First-principles data

[HSE06 ΔSCF on r²SCAN geometries] low-density amorphous structure of InGaZnO₄ at 4.75 grams per cubic centimetre, In atom (with a share of the trapped electrons; neighbours O at 2.11, 2.21, 2.24 and 2.25 Å; nearest metal Zn at 2.58 Å; 1.52 Å from the defect) at an O vacancy (charge 0; the missing O was bonded to 1 In, 1 Ga and 1 Zn; nearest metals In at 1.5 Å, Zn at 1.7 Å, Ga at 2.7 Å, Zn at 2.9 Å and Zn at 3.5 Å) (remark: not checked against measurements; a learned potential made the glass; includes a lasting rearrangement of the glass): XPS chemical shift ΔE_b of the In 3d level relative to its mean in the defect-free film = -1.17 eV